DFT-r2SCAN gives Co₂Pd₆Cu intermetallic (#69) a Bader partial charge averaged over Co sites of 0.54 e, a Bader partial charge averaged over Pd sites of -0.22 e and a Bader partial charge averaged over Cu sites of 0.24 e.

DFT-r2SCAN gives Hf₆C₄P (#63) a Bader partial charge averaged over Hf sites of 1.77 e, a Bader partial charge averaged over C sites of -2.18 e and a Bader partial charge averaged over P sites of -1.88 e.

r2SCAN+rVV10 predicts that C₁₄H₁₈O₁₂S₂Zn (#2) has a Bader partial charge averaged over Zn sites of 1.45 e, a Bader partial charge averaged over H sites of 0.40 e, a Bader partial charge averaged over C sites of 0.20 e, a Bader partial charge averaged over O sites of -1.28 e and a Bader partial charge averaged over S sites of 2.02 e.

DFT-r2SCAN predicts that the magnesium gallium germanide Mg₄GaGe₃ (#25) has a Bader partial charge averaged over Mg sites of 1.58 e, a Bader partial charge averaged over Ga sites of -1.37 e and a Bader partial charge averaged over Ge sites of -1.65 e.

r2SCAN+rVV10 gives B2 neptunium monotelluride a Bader partial charge averaged over Np sites of 1.17 e and a Bader partial charge averaged over Te sites of -1.17 e.

r2SCAN+rVV10 gives the potassium plutonium zirconium selenide K₃Pu₂ZrSe₆ (#12) a Bader partial charge averaged over K sites of 0.79 e, a Bader partial charge averaged over Pu sites of 1.64 e, a Bader partial charge averaged over Zr sites of 1.98 e and a Bader partial charge averaged over Se sites of -1.27 e.

r2SCAN+rVV10 predicts that the potassium cerium indium selenide K₃Ce₃InSe₈ (#166) has a Bader partial charge averaged over K sites of 0.81 e, a Bader partial charge averaged over Ce sites of 1.86 e, a Bader partial charge averaged over In sites of 1.26 e and a Bader partial charge averaged over Se sites of -1.16 e.

DFT-r2SCAN predicts that La₄RuIr₂ intermetallic (#12) has a Bader partial charge averaged over La sites of 1.19 e, a Bader partial charge averaged over Ru sites of -1.41 e and a Bader partial charge averaged over Ir sites of -1.67 e.

DFT-r2SCAN predicts that LaIr₂Zn₉ intermetallic (#141) has a Bader partial charge averaged over La sites of 1.52 e, a Bader partial charge averaged over Ir sites of -1.25 e and a Bader partial charge averaged over Zn sites of 0.11 e.

r2SCAN+rVV10 predicts that the palladium rhenium oxide PdRe₂O₈ (#147) has a Bader partial charge averaged over Pd sites of 1.31 e, a Bader partial charge averaged over Re sites of 2.93 e and a Bader partial charge averaged over O sites of -0.90 e.

DFT-r2SCAN predicts that La₅Rh₂In₂ intermetallic (#64) has a Bader partial charge averaged over La sites of 1.16 e, a Bader partial charge averaged over Rh sites of -1.65 e and a Bader partial charge averaged over In sites of -1.25 e.

r2SCAN+rVV10 gives the potassium cerium selenide KCeSe₄ (#125) a Bader partial charge averaged over K sites of 0.81 e, a Bader partial charge averaged over Ce sites of 1.78 e and a Bader partial charge averaged over Se sites of -0.65 e.

DFT-r2SCAN predicts that the strontium iron nickel phosphide SrFeNiP₂ (#119) has a Bader partial charge averaged over Sr sites of 1.43 e, a Bader partial charge averaged over Fe sites of 0.49 e, a Bader partial charge averaged over Ni sites of 0.05 e and a Bader partial charge averaged over P sites of -0.99 e.

DFT-r2SCAN gives trinickel aluminide (#59) a Bader partial charge averaged over Ni sites of -0.67 e and a Bader partial charge averaged over Al sites of 2.02 e.

r2SCAN+rVV10 predicts that the rubidium lead neptunium selenide Rb₃PbNp₃Se₈ (#166) has a Bader partial charge averaged over Rb sites of 0.81 e, a Bader partial charge averaged over Pb sites of 0.92 e, a Bader partial charge averaged over Np sites of 1.88 e and a Bader partial charge averaged over Se sites of -1.12 e.

r2SCAN+rVV10 predicts that BaPo (Fm-3m) has a Bader partial charge averaged over Ba sites of 1.38 e and a Bader partial charge averaged over Po sites of -1.38 e.